First-principles data

AlSb (F-43m), C_Sb at the Sb core of the 30° Shockley partial dislocation, Burgers vector 1/6⟨112⟩, line along ⟨110⟩, glide plane (111), core structure: glide set, with its core atoms paired along the line, one defect per 17.5 Å of line | DFT-r2SCAN | nearest-neighbor distance of C at the dislocation core, charge state -1 2.01 Å | Löwdin charge on C at the dislocation core in charge state -1 -1.04 e | lowest-energy site to core center distance (q = -1) 4.8 Å | excess Voronoi cell volume in the defect-free core at its preferred segregation site (charge state -1) -4.5 %
Au (Fm-3m), interstitial C at the 1/2⟨110⟩ 60° dislocation, Burgers vector 1/2⟨110⟩, line along ⟨110⟩, glide plane (111), one defect per 8.7 Å of line | DFT-PBEsol | dNN(C) at the dislocation core 2.05 Å | Löwdin charge on C at the dislocation core -1.02 e | separation between the most favourable binding site and the centre of the dislocation core 2.6 Å | ΔV/V (Voronoi) of its most favorable site in the clean core 2.9 %
AlN (P6_3mc), C interstitial at the (a+c)-type threading dislocation of mixed character, 1/3⟨11-23⟩ dislocation on (1-100), line parallel to [0001], energetically preferred core among those found, defect–defect distance along the line 10.0 Å | DFT-r2SCAN | d_min(C–X) in bulk, X = any neighboring atom, charge state 0 1.31 Å | Löwdin atomic charge on C in the bulk (q = 0) -0.50 e | Hirshfeld μ(C), bulk site, charge state 0 0.67 Bohr magnetons | relaxation volume Ω_rel in the bulk for charge state 0 13.1 Å³
Ti (P6_3/mmc), C in an interstitial site at an edge ⟨a⟩ dislocation on the prismatic plane, b = 1/3⟨11-20⟩, line direction [0001], slip plane (1-100), one defect per 9.2 Å of dislocation line | DFT-PBEsol | dNN(C) at the dislocation core 2.07 Å | Löwdin charge on C at the dislocation core -0.89 e | separation between the most favourable binding site and the centre of the dislocation core 6.8 Å | ΔV/V (Voronoi) of its most favorable site in the clean core 4.0 %